{"compound": "Ca2AuGa3", "space_group": "Pmm2", "method": "r2SCAN meta-GGA", "E_form [eV atom⁻¹]": -0.67}
{"compound": "CaSnI4", "space_group": "C2/m", "method": "r²SCAN+rVV10 shifted to the HSE06 gap", "refractive index extrapolated to infinite wavelength": 2.29, "high-frequency dielectric constant": 5.25, "RI at 589 nm": 2.46, "double refraction at long wavelengths": 0.065, "Δn(589 nm)": 0.095, "constringence": 9.4}
{"compound": "DyPtP", "space_group": "P-6m2", "method": "r2SCAN meta-GGA", "ε′(633 nm)": 1.9, "ε″(633 nm)": 14}
{"compound": "BaYCuCoO5", "space_group": "P4/nmm", "method": "r²SCAN+U", "hull distance [meV/atom]": 5, "mass per unit volume [g/cc]": 6.27}
{"compound": "Hf3ZrRh4", "space_group": "R-3m", "method": "r2SCAN meta-GGA", "E_form [eV atom⁻¹]": -0.86}
{"compound": "C8H8Br2CoN4", "space_group": "I4122", "method": "r²SCAN+rVV10", "E_form [eV atom⁻¹]": -0.09}
{"compound": "SrPd4Al8", "space_group": "I4/mmm", "method": "r2SCAN meta-GGA", "worst-axis resistivity scaling figure of merit ρ0 × λ [×10⁻¹⁶ Ω m²]": 23.4}
{"compound": "Ba5P9", "space_group": "Fdd2", "method": "r²SCAN+rVV10", "interband contribution to ε2 at 3 eV": 7.2, "interband contribution to ε2 at 5 eV": 9.1}
{"compound": "Pt2AgIn2", "space_group": "P4/mbm", "method": "r2SCAN meta-GGA", "bulk modulus B [GPa]": 136}
{"compound": "VWPt6", "space_group": "P-6m2", "method": "r2SCAN meta-GGA", "remark": "metallic, and in good metals electrons carry most of the heat", "κe (Wiedemann–Franz, 300 K) [W/mK]": 37, "ratio of bulk to shear moduli (K/G)": 2.68, "longitudinal wave velocity [km s⁻¹]": 4.62, "speed of sound (transverse waves) [km s⁻¹]": 2.31, "mean sound velocity vm [km s⁻¹]": 2.59, "characteristic Debye temperature Θ [K]": 312, "minimum lattice contribution to the thermal conductivity [W/mK]": 0.84}
{"compound": "Ca2Sc2Sb2O", "space_group": "I4/mmm", "method": "r2SCAN meta-GGA", "2p orbital population per O atom (occupied states)": 5.1, "oxygen 2p band centre (filled states only, Fermi level at zero) [eV]": -6.31}
{"compound": "MgIn2VF6", "space_group": "Fm-3m", "method": "r²SCAN+U", "hull distance [meV/atom]": 76, "mass per unit volume [g/cc]": 4.95}
{"compound": "Pd15PtSn4", "space_group": "P4/mmm", "method": "r2SCAN meta-GGA", "ratio of absorption cross-section to particle volume for a small sphere suspended in water at wavelengths of 400 to 700 nm [μm²/μm³]": 15, "ratio of absorption cross-section to particle volume for a small sphere suspended in water at wavelengths of 700 to 1350 nm [μm²/μm³]": 3.5}
{"compound": "TmCu3S3", "space_group": "R-3", "method": "HSE06 hybrid DFT", "remark": "4f levels left out", "calculated minimum direct band gap [eV]": 2.54}
{"compound": "CeIrAl4Si2", "space_group": "P4/mmm", "system": "193Ir Mössbauer spectrum", "method": "r2SCAN meta-GGA", "Ir Mössbauer isomer shift with respect to iridium metal [mm/s]": 1.01}
{"compound": "TiTaRhPt", "space_group": "I-4m2", "method": "r2SCAN meta-GGA", "average volume per atom [Å³ per atom]": 15.5}